DFT results

compound, space group, system, theory, computed bandgap energy [eV], experiment
MnSe, P63/mmc, spins parallel, HSE06, 0.00, "MnSe (NaCl type, Fm-3m): band gap = 2.5 eV"
MoW3Se4Te4, "Pm, monoclinic", -3% biaxial strain parallel to (001), rev-vdW-DF2, 0.00, -
A15 RhCr3, "Pm-3n, cubic", -0.5% biaxial strain parallel to (001), HISS, 0.00, "unstrained RhCr3 (A15, Pm-3n): band gap = 0 eV (a metal, no gap)"
Pt9MnSc2, "P4/mmm, tetragonal", -, r2SCAN, 0.00, -
Al4Co5, I4/mmm, -, optB88-vdW, 0.00, -
VPO5, P42/mbc, -, DD-r2SCANH, 4.57, -
cadmium carbonate, "R-3c, rhombohedral", same cell size and shape as ZnCO3, PBEsol, 3.57, -
YAgSe2, P-421m, -, HSE06, 1.88, -
Ni7CoB4, "Amm2, orthorhombic", -1% strain applied along the [001] axis, PBEsol, 0.00, -
Al3Ga4Sb2As5, "R3m, rhombohedral", -, vdW-DF-cx, 0.00, -
CdPb4Te5, "C2/m, monoclinic", -, mBJ, 0.75, -
CrTiP, "P-62m, hexagonal", +1.6% biaxial strain parallel to (0001), PBEsol+DMFT, 0.00, -